First-principles data

r²SCAN with independent particles and HSE06's gap, at 1064 nm run on NH4In2I3 (space group P3m1, trigonal), gap: HSE06, wavelength: 1064, thickness: 500 finished: refractive index at 1064 nm, if that lies below the direct gap = 2.49, birefringence at 1064 nm, if that lies below the direct gap = 0.038